Simulation summary

According to DFT-PBEsol, Al-site Ga in Sr$_2$AlO$_3$H in I4mm, No. 107 (1 in 9) has an energy of substitution of 2.87 eV.
At the DFT (LDA) level, In substituting for Tl in TlC4O2F2 in P-1 (1 in 4) shows a calculated largest energy gap near the Fermi level of 2.280 eV and a calculated energy gap between occupied and unoccupied states of 2.280 eV.